Computed values

- C on Si's site near the interface of nitrided SiO2 on the polar faces of 4H-SiC, 0.9 Å into the amorphous SiO2 from interface 2, the C face, (000-1), of 4H-SiC against nitrided SiO2, at a site bonded to 1 C + 3 O: r2SCAN (remark: one site in one model; a metastable level in HSE06; includes a wider rearrangement of the stack; its depth differs with its charge; the same calculation in HSE06 missed its lab check) -1/-2 CTL referenced to the 4H-SiC VBM 2.04 eV